Computed values

We ran HSE on Bi at the Mo position (site 2 of 3) in ordered W$_{0.25}$Mo$_{0.75}$S$_2$ (space group Pmm2) (1 out of 6) and found that its largest spin moment on one atom is 0.341 μB.

When a neutral Ni interstitial in ilmenite NiTiO3 (space group R-3) (40-atom cell) is calculated with GGA-PBE, the largest spin moment on one atom is 1.440 μB.

When Sb at the Mo position in MoS$_3$SeW (space group P3m1) (1 out of 4) is calculated with PBE+D3(BJ), the largest spin moment on one atom is 0.200 μB.

We ran GGA-PBEsol on a (0001)-oriented Fe$_3$Sn surface (space group P6$_3$/mmc) (6.4 Å thick) and found that its largest spin moment on one atom is 2.362 μB.

We ran GGA-PBEsol on a freestanding sheet of Br$_3$Ti and found that its largest spin moment on one atom is 0.788 μB.

We ran GGA-PBEsol on a (010)-oriented CuF$_4$Na$_2$ surface (space group P2$_1$/c) (13.8 Å thick) and found that its largest spin moment on one atom is 0.694 μB.

We ran HSEsol on HfTiV2O8 (space group P1) and found that its largest spin moment on one atom is 1.022 μB.

When NiCrO4 (space group Cmcm) is calculated with WC, the largest spin moment on one atom is 1.411 μB.

We ran PBE+U on KRbNiO2 (space group Cmcm) and found that its largest spin moment on one atom is 1.524 μB.

We ran PW91 on a neutral K vacancy in AuKNa$_2$O$_2$ (space group Pnnm) (24 atoms/cell) and found that its largest spin moment on one atom is 0.143 μB.

We ran GGA-PBEsol on Bi at the Ge position (site 1 of 2) in ordered Ge$_{0.75}$Si$_{0.25}$O$_2$ (space group C2/m) (1 out of 9) and found that its largest spin moment on one atom is 0.212 μB.

We ran rev-vdW-DF2 on Bi$_2$I$_2$MnP$_2$ (space group R$\bar{3}$m) and found that its largest spin moment on one atom is 4.064 μB.

We ran r²SCAN on MoS$_3$TeV (space group Pm) and found that its largest spin moment on one atom is 0.727 μB.

We ran HSE on CrGeTe$_2$ (space group Pnnm) and found that its largest spin moment on one atom is 3.957 μB.

When a (100)-oriented AgCeSb$_2$ surface (space group P4/nmm) (8.7 Å thick) is calculated with GGA-PBEsol, the largest spin moment on one atom is 0.793 μB.

When a freestanding sheet of Cl$_3$V (space group R$\bar{3}$) (layer number N = 1) is calculated with r²SCAN, the largest spin moment on one atom is 1.862 μB.